Calculated properties

When a (110)-oriented tetragonal Fe$_3$Pd$_5$ surface in P4/mmm, no. 123 (3.8 Å film) is calculated with EAM (force field), the surface energy σ is 1.7 J m-2.
When Zn substituting for Cu in AgCuHgGeS4 in I-4 (1 in 4) is calculated with MACE-MPA-0 (machine-learned potential), the substitutional energy is -0.6 eV.
We ran r2SCAN+rVV10 on a two-dimensional (2D) nanosheet of monoclinic LiCrBr$_4$ in P2/m, no. 10 (3 layers) and found that its E$_{vac}$ − E$_{CBM}$ is 5.4 eV.
When tetragonal ordered PdSe$_{0.5}$S$_{0.5}$ in P4$_2$, no. 77 is calculated with PET-MAD-S 1.6 (machine-learned potential), the formation enthalpy is -0.4 eV per atom.